Calculated properties

| compound | space group | method | remark | calculated bandgap [eV] |
|---|---|---|---|---|
| CoCrSe4 | P2/m | HSE06 | - | 0.00 |
| TiZrPb2O6 | Cm, no. 8 | GW (G0W0 from r²SCAN) | - | 4.36 |
| CuSiF6 | P-1, no. 2 | r²SCAN | - | 1.23 |
| triclinic CaSi2O5 | - | HSE06 | - | 6.94 |
| Li3Pm2YTe6 | C2/m | r²SCAN+rVV10 | 4f levels left out | 1.10 |
| LiBaAgS2 | Cmme | HSE06 | - | 2.22 |
| BiAl2Ca6 | Immm, no. 71 | r²SCAN | - | 0.00 |
| Ag3LuCl6 | R-3, no. 148 | HSE06 | - | 4.35 |
| CoCe2BaN4 | Cmcm, no. 63 | HSE06 | - | 1.49 |
| IrCsF6 | R-3, no. 148 | HSE06 | - | 2.02 |
| Sc7AsS5 | Cmcm, no. 63 | HSE06 | - | 0.00 |
| RhBiSr3O6 | R-3c, no. 167 | r²SCAN | - | 2.06 |
| HfPd3Rb2S6 | Fmmm, no. 69 | HSE06 | - | 2.19 |
| Pu2MgK3O9 | P-3m1, no. 164 | HSE06 | - | 2.26 |
| Mg2SrBaGe2 | P4mm, no. 99 | r²SCAN | - | 0.00 |
| SrLaCuOsO6 | P1 | HSE06 | - | 2.33 |